First-principles data

## bilayer of H-MoSeTe (Se-Mo-Te from the bottom) in AbA AcA stacking, sites lettered from the bottom, anions in capitals
optB86b-vdW results
remark: not checked against measurements; sensitive to the choice of valence shells
energy relative to AbA BaB stacking: 86.35 meV per unit cell
interlayer spacing between the facing atomic planes: 3.912 Å

## Si(100)-(2×1) with two Cl atoms per dimer, one at each end, C atom (in CH2; bonded to 2 H, and to 2 Si of the surface) of reacted CH2 (inserted into a surface Si-Si bond), coverage 0.85 per nm²
HSE06 ΔSCF on r²SCAN+rVV10 geometries results
remark: other products may be lower
core-level C 1s binding energy (from the vacuum level of the adsorbate-free surface, calibrated to one measured line): 289.16 eV

## bare Mo(110), ordered monolayer of the carboxylic acid C12H25NO2 (R-COOH → RCOO* + ½ H2, R = 11-aminoundecyl), 4.77 molecules per nm², 1 per cell
optB88-vdW on rev-vdW-DF2 geometries results
remark: not checked against measurements; noisy by about 0.05 eV
work function of the uncoated surface: 4.85 eV

## corundum (Al2O3), Ge–Zr defect pair (Ge_Al–Zr_Al), charge -1, spin 1/2, about C3 symmetry, nucleus: O with 4 Al at 1.81 to 2.02 Å, 4.2 Å from the atom with the most spin, mean of 3 alike
PBEsol on HSE06 geometries results
remark: the sign means little, as η is near 1
quadrupole coupling eQVzz/h of ¹⁷O: 2.01 MHz

## MoP in P-6m2, hexagonal, Re replacing Mo, rich limits set by the pure elements or spontaneous vacancies, ignoring other compounds
r2SCAN meta-GGA results
remark: not checked against measurements
solution energy (Mo-rich, Re from bulk Re): 0.82 eV
solution energy (P-rich, Re from bulk Re): -0.60 eV

## AlMo3 in Pm-3n, cubic, one P atom captured by the Mo monovacancy
PBEsol on rescaled r²SCAN geometries results
remark: not checked against measurements
log10 of the vacancies per host atom needed to trap half of the P (100 °C): -94.0
log10 of the vacancies per host atom needed to trap half of the P (400 °C): -52.5
log10 of the vacancies per host atom needed to trap half of the P (800 °C): -33.2

## Ta substituting for Al at the (112)[1-10] symmetric tilt grain boundary in θ-CuAl2, 1.21 solute atoms per nm²
r2SCAN meta-GGA results
remark: not checked against measurements; may include another fault beside the boundary; a lower structure may exist
segregation energy from the same sort of site in bulk CuAl2 (negative if bound) (most stable site): -0.50 eV

## monoclinic HfO2, Lu–Ti defect pair (Lu_Hf–Ti_Hf), charge 0, spin 1/2, about C1 symmetry, nucleus: Lu with 7 O at 2.14 to 2.33 Å, part of the defect, 3.91 Å from the atom with the most spin
HSE06 hybrid DFT results
remark: the isotropic part lacks core polarization
isotropic ¹⁷⁵Lu hyperfine coupling a: -3.69 MHz
axial ¹⁷⁵Lu hyperfine coupling b (A∥ = a + 2b): 0.17 MHz

## gaseous GeF(OH)2, name: fluorodihydroxogermanium
binary-encounter-Bethe (BEB) theory on G0W0 levels//ωB97X-D3(BJ) results
remark: not checked against measurements
total electron-impact ionization cross section at 10 eV: 0.00865 Å²
total electron-impact ionization cross section at 12 eV: 0.125 Å²
total electron-impact ionization cross section at 15 eV: 0.598 Å²
total electron-impact ionization cross section at 20 eV: 2.11 Å²
total electron-impact ionization cross section at 30 eV: 4.62 Å²
total electron-impact ionization cross section at 50 eV: 7.06 Å²

## AlGaTe3 quintuple layer of α-In2Se3 type (Te-Ga-Te-Al-Te from the top), the polar form is the one with its fourfold metal below, in a form with the polarity reversed, on its own relaxed lattice
r²SCAN+rVV10 results
remark: not checked against measurements; the gap closes away from the polar form, so it's sensitive to the k-mesh; the polar form is unstable
energy relative to the polar form: -360.89 meV per 5-atom cell

## non-crystalline Ga-Zn oxide of metal composition Ga:Zn = 2:1, mean spectrum of 8 random O atoms, defect-free, quenched sample 8, 1 eV broadening, energy scale calibrated to ZnO's measured peak
LAK with a full core hole on r²SCAN geometries results
remark: not checked against measurements; a learned potential made the glass
peak cross-section of the O K-edge absorption (the only peak): 1.06 Mb

## ZnS in F-43m, cubic, in tension along [100], other stresses relaxed
r2SCAN meta-GGA results
remark: not checked against measurements; in r2SCAN an instability sets in before the peak
engineering tensile strain at the peak stress: 50 %